We ran r2SCAN+U on MnSiF6 [P21/c] and found that its mean atomic spin moment of manganese including its induced spin density is 5 μ_B.
When SnP15 [P-1] is calculated with r2SCAN+rVV10, the orbital-resolved DOS at E<sub>F</sub> for Sn 5s (eV⁻¹ per Sn atom) is 0.004, the orbital-resolved DOS at E<sub>F</sub> for Sn 5p (eV⁻¹ per Sn atom) is 0.49 and the orbital-resolved DOS at E<sub>F</sub> for P 3p (eV⁻¹ per P atom) is 0.073.
We ran r2SCAN on Y2Co17 [R-3m] and found that its ρ × λ (worst axis) is 16.2 ×10⁻¹⁶ Ω m² and its spin polarization P of the electric current is 82 %.
We ran HSE06 with spin–orbit coupling on Sb<sub>4</sub>SiTe<sub>7</sub> [P-3m1] and found that its m<sub>h</sub>* in the heaviest direction is 0.58 mₑ, its hole density-of-states effective mass is 0.074 mₑ and its effective density of states in the valence band at 300 K is 5.1e+17 cm^-3.
When Ca3MgAl3Ge2 [P-62m] is calculated with r2SCAN, the avg. Bader vol. (Ca) is 14.4 Å^3, the avg. Bader vol. (Mg) is 8.4 Å^3, the avg. Bader vol. (Al) is 26.0 Å^3 and the avg. Bader vol. (Ge) is 34.5 Å^3.
When Zr<sub>2</sub>Pt<sub>2</sub>GaSb [I-42d] is calculated with r2SCAN, the electron mass m* in the basal (ab) plane is 1.1 mₑ and the m<sub>e</sub>* along c is 1.0 mₑ.
We ran r2SCAN shifted to the HSE06 gap on Tl<sub>2</sub>CeO<sub>2</sub>F<sub>2</sub> [I4/mmm] and found that its refractive index at 589 nm (E ⊥ c) is 2.15 and its n<sub>c</sub>(589 nm) is 1.99.
When NiMnTe<sub>6</sub> [R-3] is calculated with r2SCAN, the nearest-neighbour bond length d(Ni–Te) is 2.59 Å and the nearest-neighbour bond length d(Mn–Te) is 2.74 Å.
We ran r2SCAN on NbPd8Zn2 [C2/m] and found that its mean atoms-in-molecules (AIM) charge on Nb is 1.55 e, its mean atoms-in-molecules (AIM) charge on Pd is -0.32 e and its mean atoms-in-molecules (AIM) charge on Zn is 0.51 e.
When CaPaF<sub>6</sub> [Fm-3m] is calculated with HSE06, the calculated min. direct gap is 3.56 eV.
We ran r2SCAN on NiPd<sub>3</sub>Ge<sub>4</sub> [Pm] and found that its imaginary part of the interband dielectric function at 0.5 eV is 58, its imaginary part of the interband dielectric function at 0.75 eV is 32, its imaginary part of the interband dielectric function at 1 eV is 25, its imaginary part of the interband dielectric function at 1.25 eV is 25, its imaginary part of the interband dielectric function at 1.5 eV is 23 and its imaginary part of the interband dielectric function at 2 eV is 23.
We ran r2SCAN+rVV10 on RuI<sub>2</sub>Br [Ama2] and found that its ρ × λ (worst axis) is 100 ×10⁻¹⁶ Ω m² and its spin polarization P of the electric current is -100 %.
When Na2MnSiO4 [Pc] is calculated with HSE06, the calculated min. direct gap is 4.05 eV.
We ran r2SCAN with spin–orbit coupling on FeNi3Zn [C2/m] and found that its spin magnetization is 0.96 T.
We ran r2SCAN on Li5BiS4 [Immm] and found that its electron effective mass along a is 0.24 mₑ, its electron effective mass along the b axis is 0.99 mₑ and its m<sub>e</sub>* along c is 1.4 mₑ.
When K<sub>2</sub>UPuO<sub>6</sub> [Fm-3m] is calculated with HSE06, the calculated band gap E<sub>g</sub> is 2.88 eV.
When Mn<sub>3</sub>OF<sub>6</sub> [P1] is calculated with r2SCAN+U, the J<sub>s</sub> is 1.24 T.
We ran r2SCAN+rVV10 on C<sub>10</sub>H<sub>8</sub>N<sub>6</sub> [P2<sub>1</sub>] and found that its calculated band gap E<sub>g</sub> is 3.20 eV.
When Heusler Ru<sub>2</sub>CrSn is calculated with r2SCAN, the interband absorption onset energy is 0.52 eV, the solar-weighted absorptance of an optically thick sample is 42 %, the light transmittance τ<sub>v</sub> of a 10 nm layer is 12 % and the mean ε2 over 800–2500 nm (interband only, no Drude term) is 21.
When Ca<sub>2</sub>BiZnO<sub>5</sub> [Cmc2<sub>1</sub>] is calculated with r2SCAN, the mean atomic volume is 13.8 Å3/atom.
We ran r2SCAN on CaLaY2Ru [P4/mmm] and found that its unscreened intraband plasma energy is 2.92 eV, its lowest principal unscreened plasma frequency is 2.66 eV, its lowest bulk plasmon energy is 10.57 eV, its plasmonic FOM (−Re ε/Im ε) at 633 nm is 0.26, its solar-weighted absorptance of an optically thick sample is 43 % and its light transmittance τ<sub>v</sub> of a 10 nm layer is 34 %.
When TiV2Ru [F-43m] is calculated with r2SCAN, the J<sub>s</sub> is 0.33 T and the spin polarization at the Fermi level is -54 %.
We ran r2SCAN on Li<sub>2</sub>ZnGe [P6<sub>3</sub>/mmc] and found that its energy width ΔE of the hyperbolic window is 0.19 eV and its mean ε2 over 800–2500 nm (interband only, no Drude term) is 1.5.
We ran r2SCAN on Hf<sub>6</sub>In<sub>5</sub>Sb [Cmmm] and found that its Fermi-level density of states g(E<sub>F</sub>) in the presence of SOC is 0.52 per eV per atom.